{"compound": "PtGeSe3", "space_group": "C2/m, monoclinic", "method": "HSE06+SOC", "thermoelectric power of the undoped crystal at 600 K with density-of-states scattering [μV K⁻¹]": -939}
{"compound": "NiRhPt2", "space_group": "P4/mmm, tetragonal", "method": "r2SCAN+SOC", "μ_orb of Ni (spins ∥ c) [μ_B]": 0.018, "μ_orb of Rh (spins ∥ c) [μ_B]": 0.060, "μ_orb of Pt (spins ∥ c) [μ_B]": 0.059, "orbital magnetic moment of nickel with spins along the a axis [μ_B]": 0.009, "orbital magnetic moment of rhodium with spins along the a axis [μ_B]": 0.048, "orbital magnetic moment of platinum with spins along the a axis [μ_B]": 0.060}
{"compound": "ZnSTe (Te content 93.75%)/InPSb (Sb content 31.25%) heterojunction grown on InAs(110)", "method": "HSE06+SOC", "theoretical band gap E_g of the second layer [eV]": 0.592}
{"compound": "melt-quenched amorphous Ni0.79Hf0.14Si0.07", "method": "r²SCAN", "remark": "a learned potential made the glass; the density missed its lab check", "mean coordination by solid-angle shells": 12.170, "mean bond length by solid-angle shells [Å]": 2.557}
{"compound": "amorphous Fe74Zr17C9", "method": "r²SCAN", "remark": "a learned potential made the glass", "mean coordination by solid-angle shells": 11.860, "mean bond length by solid-angle shells [Å]": 2.654}
{"compound": "Pb3IrO7", "space_group": "Cmcm, orthorhombic", "system": "Ir-193 Mossbauer data", "method": "r²SCAN", "QS(Ir) [mm/s]": -1.84, "Ir-site V_zz [×10²¹ V/m²]": -11.9, "(V_xx − V_yy)/V_zz at the Ir site": 0.09}
{"compound": "Sr4CaO5", "space_group": "I4/m, tetragonal", "system": "N_O defect, Wyckoff position 2b at (0, 0, 0.5), most favourable chemical potential limit for the defect", "method": "r2SCAN with HSE06 band edges", "E_form at the VBM (q = +1) [eV]": -0.21, "E_form at the VBM (q = 0) [eV]": 1.09, "E_form at the VBM (q = -1) [eV]": 3.67}
{"compound": "Sr2Al", "space_group": "I4/mmm, tetragonal", "method": "r²SCAN", "DOS at E_F [per eV per atom]": 0.44}